Computed values

* Na2CdSnBr6 (space group R3): PBE0 calculated largest gap near E_F 3.678 eV, calculated gap between the highest occupied and lowest unoccupied levels 3.678 eV
* CdSiAsP (space group I212121): GGA-PBEsol average electron effective mass 0.22 m0